Relaxed structures from a DFT study of Ni on Ga's site at the As core of the Frank partial of vacancy type in GaAs (F-43m)

They can include metastable forms and reference structures, such as a clean host or a free molecule. Learned potentials proposed many of the starting structures, and made any amorphous part.

The defect in the dipole's cell (As308Ga307Ni, charge +1), relaxed in r2SCAN:
616
Lattice="21.3215 -21.2769 -1.8854 20.0624 21.2769 1.9412 0 0 16.0337" pbc="T T T"
Ga 10.266 -3.617 -0.06
Ga 26.289 -11.044 0.042
As 26.29 -8.585 0.036
Ga 21.702 -7.749 0.048
Ga 28.534 -7.614 0.003
As 33.075 -7.474 0.045
Ga 7.86 -6.631 0.047
As 21.708 -5.303 0.041
As 28.511 -5.207 0.015
Ga 24.012 -4.543 0.034
Ga 17.184 -4.312 0.048
As 7.905 -4.159 0.042
Ga 30.555 -3.882 0.03
Ga 3.349 -2.953 0.039
As 24.1 -2.107 0.028
Ga 29.543 -1.699 0.033
Ga 19.558 -1.158 0.049
Ga 26.367 -1.229 0.016
Ga 12.738 -0.689 -0.04
As 19.105 -18.335 0.097
Ga 21.494 -17.573 0.105
As 21.586 -15.111 0.081
Ga 23.945 -14.335 0.079
Ga 16.945 -14.092 0.078
As 23.969 -11.872 0.057
As 17 -11.624 0.067
Ga 19.347 -10.94 0.063
Ga 12.43 -10.394 0.076
As 19.377 -8.489 0.054
As 12.444 -7.935 0.082
Ga 14.805 -7.353 0.058
Ga 35.272 -6.264 0.061
As 14.828 -4.906 0.058
As 35.278 -3.736 0.056
Ga 37.635 -2.848 0.061
As 17.237 -1.89 0.06
As 3.494 -0.469 0.057
As 37.706 -0.351 0.055
As 12.736 1.662 0.51
Ga 9.549 7.401 1.898
As 9.585 9.914 1.926
Ga 11.686 11.308 1.938
Ga 29.682 -10.608 1.996
As 29.759 -8.149 2.021
Ga 25.153 -7.766 2.042
Ga 31.89 -6.773 2.036
As 25.152 -5.315 2.037
As 11.32 -4.454 2.048
Ga 20.609 -4.446 2.047
Ga 27.413 -4.392 2.024
As 31.887 -4.265 2.038
As 4.511 -3.817 2.04
Ga 34.053 -2.927 2.049
As 20.685 -2.008 2.043
As 27.73 -1.96 2.026
Ga 22.996 -1.245 2.038
Ga 16.081 -1.04 2.05
As 34.064 -0.3 2.043
Ga 4.817 0.333 2.031
Ga 31.873 0.997 2.03
As 22.991 1.183 2.033
As 16.294 1.348 2.03
Ga 25.302 1.953 2.028
Ga 18.556 2.118 2.034
As 4.985 2.827 2.034
As 32.154 3.48 2.022
Ga 34.539 4.036 2.025
As 25.301 4.361 2.022
Ga 27.646 4.932 2.019
Ga 20.809 5.316 2.034
As 7.36 6.169 1.973
As 34.651 6.524 2.013
As 27.726 7.365 2.007
As 14.027 7.583 1.98
As 20.855 7.752 1.99
Ga 30.105 7.869 2.01
Ga 23.169 8.487 1.996
Ga 16.283 8.551 1.982
As 30.126 10.328 2.001
As 23.19 10.929 1.985
As 16.288 11.001 1.965
Ga 25.529 11.61 1.991
Ga 18.598 11.857 1.973
As 25.56 14.058 1.981
As 18.628 14.315 1.963
Ga 20.97 15.104 1.972
As 21.039 17.565 1.966
As 22.685 -18.398 2.114
Ga 17.935 -17.483 2.098
As 25.129 -15.141 2.087
As 18.061 -15.003 2.083
Ga 20.422 -14.271 2.083
Ga 27.477 -14.289 2.078
As 20.478 -11.807 2.068
As 27.478 -11.785 2.054
As 13.547 -11.328 2.068
Ga 22.815 -11.041 2.062
Ga 15.897 -10.703 2.069
As 22.841 -8.582 2.051
As 15.919 -8.247 2.063
As 8.962 -7.555 2.054
Ga 18.269 -7.611 2.058
Ga 11.31 -6.947 2.055
As 18.291 -5.172 2.052
Ga 13.715 -4.04 2.076
Ga 6.9 -3.128 2.051
As 13.677 -1.611 2.063
As 7.194 -0.604 2.062
Ga 38.947 0.462 2.055
Ga 7.404 3.619 2.112
As 18.509 4.545 2.059
Ga 13.932 5.17 2.109
As 11.713 4.024 2.444
As 12.74 1.707 3.032
Ga 15.016 2.156 3.918
As 10.781 6.82 3.917
As 12.446 -7.927 4.034
Ga 28.522 -7.59 4.034
As 21.713 -5.305 4.049
As 28.504 -5.19 4.038
Ga 24.017 -4.545 4.045
Ga 30.555 -3.88 4.043
Ga 3.351 -2.942 4.032
As 24.107 -2.11 4.043
As 17.234 -1.887 4.037
Ga 29.546 -1.697 4.018
Ga 19.556 -1.157 4.036
Ga 26.375 -1.233 4.044
As 3.499 -0.459 4.007
Ga 1.159 0.407 4.001
As 30.535 0.501 4.039
Ga 35.357 0.522 4.04
As 26.403 1.149 4.042
Ga 21.869 2.026 4.04
As 35.615 3.054 4.034
Ga 3.759 3.658 4.016
As 28.736 4.122 4.042
As 21.912 4.46 4.035
Ga 31.124 4.484 4.039
Ga 24.222 5.198 4.041
As 31.212 6.943 4.019
Ga 33.576 7.487 4.02
As 24.275 7.628 4.003
As 17.455 7.791 3.982
Ga 12.841 8.236 3.974
Ga 26.615 8.283 3.99
Ga 19.752 8.595 3.991
As 12.879 10.686 3.952
As 26.645 10.718 3.989
As 19.754 11.043 3.979
Ga 29.019 11.259 4.001
Ga 15.116 11.767 3.964
Ga 22.081 11.807 3.985
As 15.143 14.248 3.954
As 22.124 14.264 3.977
Ga 24.478 14.984 3.986
Ga 17.462 15.133 3.963
As 17.498 17.603 3.954
Ga 19.867 18.406 3.963
As 19.964 20.883 3.956
As 19.104 -18.336 4.106
Ga 21.491 -17.577 4.113
As 21.579 -15.113 4.091
Ga 23.935 -14.337 4.086
Ga 16.943 -14.098 4.084
As 23.962 -11.872 4.07
As 17 -11.63 4.071
Ga 26.277 -11.036 4.058
Ga 19.347 -10.943 4.071
Ga 12.436 -10.385 4.056
As 26.285 -8.578 4.052
As 19.38 -8.492 4.06
Ga 21.705 -7.751 4.057
Ga 14.807 -7.354 4.07
As 33.068 -7.429 4.051
Ga 7.861 -6.628 4.058
Ga 35.275 -6.244 4.063
As 14.833 -4.907 4.072
Ga 17.188 -4.309 4.055
As 7.903 -4.152 4.062
As 35.278 -3.722 4.054
Ga 10.266 -3.614 4.147
Ga 37.636 -2.84 4.067
Ga 12.594 -0.601 4.094
As 37.707 -0.345 4.058
As 19.567 1.274 4.069
As 8.752 2.855 4.103
As 15.078 4.54 4.143
Ga 17.376 5.363 4.066
Ga 8.295 0.304 4.163
Ni 10.593 4.539 4.333
As 10.307 -1.173 4.803
Ga 28.616 1.831 4.798
Ga 9.494 7.587 5.833
As 9.537 10.055 5.894
Ga 11.679 11.369 5.932
Ga 29.675 -10.604 6.027
As 29.757 -8.146 6.047
As 4.464 -3.842 6.041
Ga 6.826 -3.149 6.045
As 20.661 -2.02 6.045
As 27.753 -1.961 6.048
Ga 22.977 -1.258 6.044
As 6.912 -0.615 6.03
Ga 4.657 0.36 6.039
Ga 31.933 0.875 6.042
As 22.948 1.17 6.039
As 16.029 1.385 6.041
Ga 25.229 1.914 6.036
Ga 18.379 2.125 6.043
As 4.973 2.842 6.026
As 32.152 3.416 6.031
Ga 7.417 3.649 6.006
Ga 34.525 4.027 6.037
As 25.342 4.344 6.026
Ga 27.673 5.066 6.024
Ga 20.806 5.305 6.036
As 7.37 6.211 5.974
As 34.649 6.516 6.027
As 27.712 7.463 6.013
As 14.107 7.649 5.955
As 20.859 7.745 6.001
Ga 30.108 7.889 6.016
Ga 23.174 8.489 6.005
Ga 16.349 8.591 5.985
As 30.133 10.343 6.008
As 23.191 10.931 5.993
As 16.312 11.033 5.97
Ga 25.536 11.594 5.998
Ga 18.618 11.876 5.98
As 25.565 14.049 5.992
As 18.638 14.331 5.969
Ga 20.978 15.113 5.976
As 21.044 17.573 5.967
As 22.685 -18.4 6.124
Ga 17.932 -17.484 6.107
As 25.121 -15.142 6.098
As 18.059 -15.003 6.092
Ga 20.419 -14.271 6.093
Ga 27.465 -14.294 6.073
As 20.477 -11.807 6.078
As 27.474 -11.788 6.067
As 13.536 -11.308 6.074
Ga 22.813 -11.039 6.074
Ga 15.895 -10.72 6.074
As 22.842 -8.581 6.063
As 15.921 -8.27 6.061
Ga 25.153 -7.763 6.059
As 8.97 -7.567 6.06
Ga 18.267 -7.621 6.063
Ga 11.354 -7.083 6.062
Ga 31.887 -6.765 6.058
As 25.156 -5.313 6.053
As 18.29 -5.183 6.054
As 11.399 -4.649 6.054
Ga 20.607 -4.456 6.053
Ga 27.419 -4.392 6.054
As 31.884 -4.256 6.057
Ga 13.725 -3.973 6.057
Ga 34.068 -2.942 6.062
As 13.817 -1.5 6.053
Ga 16.184 -1.019 6.056
As 34.126 -0.33 6.053
Ga 38.955 0.46 6.064
As 18.496 4.547 6.061
Ga 13.867 5.258 6.149
As 11.405 4.835 6.517
As 10.312 -1.209 7.329
Ga 28.617 1.833 7.271
As 10.866 6.971 7.73
Ga 12.93 8.339 7.922
As 12.9 10.758 7.937
As 14.835 -4.932 8.035
As 7.891 -4.167 8.041
Ga 10.256 -3.643 7.965
Ga 3.347 -2.954 8.048
As 24.107 -2.11 8.045
Ga 26.374 -1.23 8.038
Ga 8.225 0.126 7.981
Ga 1.152 0.404 8.041
As 30.533 0.501 8.04
As 26.405 1.152 8.029
As 19.558 1.266 8.016
Ga 21.863 2.023 8.037
As 35.614 3.049 8.042
Ga 3.76 3.658 8.014
As 28.735 4.127 8.012
As 21.918 4.456 8.032
Ga 31.124 4.484 8.02
Ga 24.227 5.196 8.012
As 31.211 6.944 8.02
Ga 33.571 7.5 8.025
As 24.271 7.626 8.014
As 17.462 7.795 8.001
Ga 26.612 8.278 8.034
Ga 19.758 8.593 8.004
As 26.639 10.711 8.014
As 19.754 11.041 7.988
Ga 29.011 11.252 8.01
Ga 15.143 11.805 7.966
Ga 22.079 11.8 7.996
As 15.151 14.277 7.958
As 22.112 14.255 7.984
Ga 24.46 14.965 7.99
Ga 17.472 15.149 7.97
As 17.505 17.615 7.961
Ga 19.877 18.414 7.97
As 19.99 20.89 7.961
As 19.101 -18.337 8.114
Ga 21.486 -17.574 8.12
As 21.579 -15.112 8.101
Ga 23.935 -14.333 8.098
Ga 16.944 -14.096 8.095
As 23.964 -11.871 8.082
As 17 -11.629 8.082
Ga 26.28 -11.038 8.072
Ga 19.347 -10.945 8.081
Ga 12.428 -10.397 8.089
As 26.287 -8.581 8.067
As 19.38 -8.494 8.068
As 12.441 -7.939 8.093
Ga 21.703 -7.753 8.066
Ga 28.533 -7.612 8.07
As 33.07 -7.455 8.06
Ga 14.806 -7.374 8.054
Ga 7.855 -6.639 8.057
Ga 35.273 -6.254 8.079
As 21.713 -5.307 8.057
As 28.511 -5.206 8.065
Ga 24.016 -4.544 8.056
Ga 17.187 -4.324 8.056
Ga 30.557 -3.884 8.071
As 35.278 -3.729 8.074
Ga 37.636 -2.844 8.079
As 17.24 -1.902 8.062
Ga 29.547 -1.7 8.061
Ga 19.559 -1.165 8.057
Ga 12.621 -0.7 8.052
As 3.487 -0.47 8.06
As 37.707 -0.348 8.071
Ga 35.357 0.518 8.067
As 8.521 2.644 8.077
As 15.069 4.547 8.125
Ga 17.376 5.366 8.062
Ga 15.002 2.157 8.15
Ga 10.876 3.452 8.455
As 12.645 1.647 8.867
Ga 9.517 7.409 9.798
As 7.363 6.127 9.945
As 9.58 9.924 9.856
Ga 11.686 11.332 9.94
Ga 29.743 -10.732 10.036
Ga 13.719 -4.123 10.049
As 20.691 -2.015 10.048
As 13.7 -1.716 10.033
Ga 22.999 -1.246 10.049
Ga 16.085 -1.079 10.05
Ga 4.782 0.304 10.048
As 22.995 1.182 10.037
As 16.244 1.319 10.043
Ga 25.304 1.956 10.039
Ga 18.524 2.108 10.04
As 4.952 2.804 10.036
As 32.154 3.478 10.041
Ga 34.538 4.035 10.044
As 25.301 4.363 10.035
As 18.525 4.535 10.043
Ga 27.647 4.931 10.036
Ga 20.823 5.311 10.033
As 34.65 6.523 10.031
As 27.724 7.365 10.023
As 14.095 7.683 9.95
As 20.853 7.748 10.018
Ga 30.103 7.868 10.026
Ga 23.168 8.484 10.018
Ga 16.346 8.6 9.999
As 30.123 10.326 10.016
As 23.188 10.927 10.004
As 16.312 11.04 9.977
Ga 25.527 11.606 10.008
Ga 18.619 11.876 9.989
As 25.556 14.052 9.997
As 18.637 14.33 9.978
Ga 20.976 15.11 9.987
As 21.04 17.57 9.98
As 22.675 -18.405 10.127
Ga 17.934 -17.484 10.118
As 25.137 -15.151 10.094
As 18.059 -15.003 10.103
Ga 20.42 -14.272 10.104
Ga 27.494 -14.313 10.07
As 20.476 -11.808 10.089
As 27.492 -11.814 10.065
As 13.544 -11.33 10.083
Ga 22.812 -11.041 10.086
Ga 15.896 -10.711 10.082
As 22.838 -8.583 10.074
As 15.919 -8.258 10.068
As 29.791 -8.242 10.054
Ga 25.149 -7.766 10.07
As 8.952 -7.565 10.069
Ga 18.268 -7.621 10.07
Ga 11.302 -6.97 10.071
Ga 31.896 -6.808 10.074
As 25.15 -5.315 10.063
As 18.295 -5.183 10.059
As 11.313 -4.483 10.066
Ga 20.61 -4.452 10.058
Ga 27.412 -4.392 10.064
As 31.894 -4.292 10.069
As 4.484 -3.846 10.053
Ga 6.869 -3.199 10.063
Ga 34.054 -2.938 10.073
As 27.726 -1.96 10.059
As 7.126 -0.699 10.065
As 34.063 -0.306 10.063
Ga 38.945 0.459 10.075
Ga 31.873 0.994 10.05
Ga 7.356 3.555 10.055
Ga 13.976 5.293 10.16
As 11.558 4.772 10.579
As 12.707 1.543 11.353
As 10.836 6.87 11.752
Ga 12.897 8.28 11.94
As 17.254 -1.909 12.032
Ga 29.544 -1.706 12.042
Ga 19.569 -1.166 12.041
As 3.484 -0.482 12.03
Ga 1.15 0.398 12.022
Ga 21.877 2.025 12.039
Ga 15.049 2.146 11.97
Ga 3.743 3.65 12.026
As 21.913 4.458 12.044
As 31.21 6.941 12.035
Ga 33.574 7.485 12.036
As 24.273 7.626 12.024
As 17.444 7.791 12.017
Ga 26.613 8.279 12.008
Ga 19.742 8.594 12.023
As 12.885 10.711 11.955
As 26.64 10.712 12.006
As 19.748 11.04 12
Ga 29.014 11.251 12.017
Ga 15.128 11.777 11.979
Ga 22.075 11.798 12.006
As 15.145 14.253 11.97
As 22.112 14.252 11.995
Ga 24.463 14.961 12.004
Ga 17.464 15.134 11.98
As 17.498 17.602 11.971
Ga 19.866 18.403 11.98
As 19.962 20.88 11.972
As 19.107 -18.338 12.125
Ga 21.495 -17.578 12.134
As 21.588 -15.115 12.108
Ga 23.949 -14.342 12.103
Ga 16.941 -14.096 12.104
As 23.973 -11.878 12.086
As 16.995 -11.627 12.092
Ga 26.294 -11.053 12.074
Ga 19.342 -10.943 12.09
Ga 12.434 -10.391 12.073
As 26.293 -8.593 12.067
As 19.373 -8.491 12.08
As 12.445 -7.936 12.052
Ga 21.697 -7.75 12.075
Ga 28.545 -7.637 12.054
As 33.076 -7.494 12.077
Ga 14.811 -7.377 12.079
Ga 7.854 -6.647 12.079
Ga 35.271 -6.271 12.087
As 21.704 -5.304 12.068
As 28.519 -5.225 12.056
As 14.841 -4.941 12.068
Ga 24.007 -4.542 12.064
Ga 17.191 -4.329 12.061
As 7.892 -4.178 12.085
Ga 30.556 -3.89 12.066
As 35.279 -3.741 12.075
Ga 3.34 -2.965 12.052
Ga 37.635 -2.849 12.087
As 24.097 -2.108 12.061
Ga 26.363 -1.228 12.061
Ga 12.671 -0.789 12.065
As 37.705 -0.352 12.077
As 30.534 0.494 12.058
Ga 35.355 0.517 12.059
As 26.399 1.153 12.056
As 19.579 1.265 12.056
As 8.519 2.59 12.084
As 35.615 3.051 12.053
As 28.733 4.119 12.06
As 15.175 4.529 12.097
Ga 31.121 4.482 12.056
Ga 24.222 5.197 12.055
Ga 17.444 5.362 12.056
Ga 10.258 -3.654 12.174
Ga 8.223 0.086 12.165
Ga 10.964 3.118 12.236
As 10.337 -1.23 12.803
Ga 28.614 1.827 12.813
As 9.632 9.789 13.9
Ga 29.75 -10.736 14.031
As 29.792 -8.243 14.046
As 13.875 -1.597 14.036
As 22.945 1.174 14.049
As 16.116 1.358 14.034
Ga 25.225 1.917 14.048
Ga 18.435 2.118 14.041
As 4.935 2.812 14.032
As 32.151 3.415 14.048
As 25.334 4.346 14.046
Ga 27.667 5.063 14.042
As 7.353 6.12 13.96
As 34.647 6.517 14.045
Ga 9.6 7.222 13.955
As 13.99 7.527 13.973
As 27.711 7.46 14.03
As 20.855 7.741 14.025
Ga 30.106 7.886 14.033
Ga 16.247 8.524 14.009
Ga 23.169 8.486 14.026
As 30.129 10.34 14.025
As 23.186 10.925 14.012
As 16.278 10.983 13.989
Ga 11.691 11.278 13.975
Ga 25.53 11.585 14.018
Ga 18.588 11.847 13.999
As 25.556 14.037 14.011
As 18.621 14.308 13.988
Ga 20.963 15.096 13.995
As 21.032 17.558 13.986
As 22.693 -18.402 14.144
Ga 17.934 -17.482 14.124
As 25.139 -15.15 14.111
As 18.061 -15.001 14.109
Ga 20.424 -14.27 14.109
Ga 27.496 -14.319 14.103
As 20.478 -11.806 14.094
As 27.497 -11.817 14.074
As 13.534 -11.307 14.093
Ga 22.815 -11.041 14.087
Ga 15.892 -10.712 14.097
As 22.84 -8.582 14.077
As 15.914 -8.261 14.091
Ga 25.151 -7.767 14.067
As 8.968 -7.572 14.082
Ga 18.262 -7.617 14.083
Ga 11.352 -7.094 14.083
Ga 31.894 -6.804 14.072
As 25.151 -5.315 14.063
As 18.282 -5.18 14.076
As 11.406 -4.667 14.08
Ga 20.599 -4.452 14.071
Ga 27.414 -4.392 14.05
As 31.893 -4.286 14.068
Ga 13.744 -4.033 14.067
As 4.457 -3.853 14.064
Ga 6.823 -3.18 14.084
Ga 34.069 -2.954 14.078
As 20.654 -2.016 14.066
As 27.742 -1.96 14.052
Ga 22.97 -1.254 14.061
Ga 16.221 -1.043 14.051
As 6.91 -0.655 14.104
As 34.123 -0.337 14.071
Ga 4.652 0.33 14.057
Ga 38.954 0.457 14.083
Ga 31.932 0.874 14.058
Ga 7.346 3.583 14.062
Ga 34.524 4.027 14.054
As 18.519 4.542 14.075
Ga 13.914 5.084 14.095
Ga 20.818 5.301 14.054
As 12.144 3.389 14.297
As 10.377 -1.199 15.327
Ga 28.612 1.831 15.287
Ga 8.31 0.186 15.985
As 26.398 1.153 16.044
As 19.58 1.272 16.038
Ga 3.772 3.652 16.049
As 28.732 4.126 16.029
Ga 31.122 4.484 16.036
Ga 24.22 5.195 16.036
As 10.791 6.638 15.991
As 31.21 6.944 16.037
Ga 33.57 7.501 16.042
As 24.274 7.625 16.032
As 17.432 7.788 16.015
Ga 12.821 8.146 15.992
Ga 19.732 8.592 16.018
As 12.875 10.622 15.982
As 26.638 10.709 16.032
As 19.743 11.036 16.005
Ga 29.009 11.249 16.03
Ga 15.102 11.744 15.99
Ga 22.07 11.795 16.013
As 15.138 14.233 15.98
As 22.104 14.248 16.003
Ga 24.453 14.956 16.008
Ga 17.457 15.125 15.989
As 17.499 17.598 15.98
Ga 19.871 18.404 15.99
As 19.987 20.882 15.984
Ga 1.157 0.402 16.061
As 30.53 0.501 16.056
Ga 35.357 0.518 16.081
Ga 21.877 2.025 16.057
Ga 15.087 2.115 16.116
As 8.521 2.762 16.089
As 35.616 3.05 16.058
As 15.138 4.519 16.124
As 21.911 4.459 16.063
Ga 17.402 5.363 16.085
Ga 26.613 8.276 16.051
Ga 10.738 4.02 16.161
